Simulation summary

At the evGW0 level, ZnIn$_{2}$SnP$_{4}$ (I$\bar{4}$, No. 82) shows a theoretical band gap of 1.6 eV.

At the r2SCAN level, the (100) surface of Tm$_{2}$MgGe$_{2}$ (P4/mbm, No. 127) shows a surface energy of 1.3 J/m^2.

According to r2SCAN, the (111) surface of V$_{3}$Zn (Pm$\bar{3}$n, No. 223) has a surface energy of 2.4 J/m^2.

According to r2SCAN, Zn$_{5}$Te$_{4}$Se (P3m1, No. 156) has a theoretical band gap of 1.0 eV.

According to r2SCAN, MnFeAl (P$\bar{3}$m1, No. 164) (no spin) has an atomic volume of 11 Å3/atom.

According to time-dependent r2SCAN, Ir2BrCl5 (Cm) has an energy loss at the strongest EEL peak by time-dependent density functional theory of 23.4 eV.

At the PBE0 level, Cs3Sn2I7 (I4/mmm) shows a magnetic moment of 0.0 μ_B/atom.

At the Boltzmann equation in r2SCAN+U level, Mg$_{4}$VO$_{5}$ (I4/m, No. 87) shows a mode-averaged phonon linewidth normalized by frequency at room temperature in r2SCAN with a Hubbard U correction of 0.7 %.